DFT results

| Compound | Symmetry | Case | Functional | Result | observed |
|---|---|---|---|---|---|
| (10-13)-oriented hexagonal-diamond germanium surface | P63/mmc | - | r²SCAN | surface energy 1.15 J/m2 | Ge (Fd-3m): surface energy = 1.06 J/m² ({111} implied) |
| SbTe3 | C2/m | - | r2SCAN+rVV10 | volume 33.7 Å³/atom | - |
| Fe6CdAg4Cs2F26 | R-3m | - | r²SCAN | shear modulus 22 GPa; Young's modulus 57 GPa | - |
| ZrTa2C2 | R-3m | compare: mixture | BEEF-vdW | formation energy in BEEF-vdW -0.710 eV per atom; spread of the formation energy over BEEF-vdW's ensemble 0.157 eV per atom; spread of the energy above the mixture of its competing phases 11 meV per atom; share of the ensemble in which it lies below the mixture of its competing phases 79 % | - |
| LaAu2Sb2 | P4/nmm | - | r2SCAN+rVV10 | density 10.28 g/cm³; cohesive energy 4.08 eV/atom; states at Fermi level 0.384 per eV per atom | - |
| Ni6Co2LaCaB2 | Cmmm | - | r²SCAN | bulk modulus 137 GPa | - |
| Pd2Au2MoTe5 | P-1 | no spin | r2SCAN+rVV10 | calculated band gap 0.00 eV | - |
| Na2GeIrO6 | P21/c | - | r²SCAN | bulk modulus 170 GPa | - |
| Fe2SiO5 | I41/amd | - | r²SCAN | net magnetic moment 0.00 μB/atom | - |
| ReV8Ge | P2/m | - | PBEsol | shear modulus 62 GPa; Young's modulus 169 GPa | - |
| YCeH4 | P4/mmm | - | HSE06 | calculated band gap 0.00 eV | - |
| La2AlCr2N5 | P21/c | - | r²SCAN | density 5.87 g/cm³; energy above competing phases 97 meV/atom; cohesive energy 5.43 eV/atom; states at Fermi level 0.13 per eV per atom | - |